Simulation summary

Within r2SCAN meta-GGA, the neutral V(Sc) defect (site 2 of 2) in YSc4InN6 in P-3m1 (36-atom cell) is found to have an average nearest-neighbor outward relaxation at the defect site of 0.163 angstrom and a max. displacement of host atoms of 0.166 angstrom.

Within r2SCAN meta-GGA, the neutral V(Sb) defect (7-fold site) in Ba2CaIn2Sb4 in C2/m (36-atom cell) is found to have an average nearest-neighbor outward relaxation at the defect site of -0.148 angstrom and a max. displacement of host atoms of 0.582 angstrom.

A neutral O vacancy in Ba4Cu3O6Se in Im-3m (28-atom cell) was studied in r2SCAN meta-GGA, where its average nearest-neighbor outward relaxation at the defect site equals 0.003 angstrom and its max. displacement of host atoms equals 0.203 angstrom.

Within r2SCAN meta-GGA, the neutral Vac(V) defect (next to 2 Al and 6 V) in V7Al in Cmmm (32-atom cell) is found to have an average nearest-neighbor outward relaxation at the defect site of -0.043 angstrom and a max. displacement of host atoms of 0.088 angstrom.

Within r2SCAN meta-GGA, the neutral V(Pd) defect (site 1 of 5) in PtPd12Sn3 in P4/mmm (32-atom cell) is found to have an average nearest-neighbor outward relaxation at the defect site of -0.049 angstrom and a max. displacement of host atoms of 0.079 angstrom.

Within r2SCAN meta-GGA, the neutral V(Zr) defect in Zr3Ni4Si2 in P31m (27-atom cell) is found to have an average nearest-neighbor outward relaxation at the defect site of -0.056 angstrom and a max. displacement of host atoms of 0.410 angstrom.

The neutral V(Sn) defect in Nb4SnC2S in P-6m2 (32-atom cell) was studied in r2SCAN meta-GGA, where its average nearest-neighbor outward relaxation at the defect site equals 0.001 angstrom and its max. displacement of host atoms equals 0.071 angstrom.

Within r2SCAN meta-GGA, the neutral Cu(Ti) defect in MgTi2Pt2CuZn2 in P-4m2 (32-atom cell) is found to have an average nearest-neighbor outward relaxation at the defect site of -0.028 angstrom and a max. displacement of host atoms of 0.303 angstrom.

A neutral Ag vacancy (site 2 of 2) in Ag4GeSb3Te8 in R-3m (32-atom cell) was studied in r2SCAN meta-GGA, where its average nearest-neighbor outward relaxation at the defect site equals 0.018 angstrom and its max. displacement of host atoms equals 0.199 angstrom.

A neutral In-on-La antisite in La2Pt3Zn4In in P-4m2 (30-atom cell) was studied in r2SCAN meta-GGA, where its average nearest-neighbor outward relaxation at the defect site equals -0.018 angstrom and its max. displacement of host atoms equals 0.129 angstrom.

The neutral Ge(P) defect in AuGeP2 in I-42d (32-atom cell) was studied in r2SCAN meta-GGA, where its average nearest-neighbor outward relaxation at the defect site equals 0.138 angstrom and its max. displacement of host atoms equals 0.263 angstrom.

A neutral Rh vacancy in Rh3Bi2S2 in R-3m (28-atom cell) was studied in r2SCAN meta-GGA, where its average nearest-neighbor outward relaxation at the defect site equals -0.220 angstrom and its max. displacement of host atoms equals 0.304 angstrom.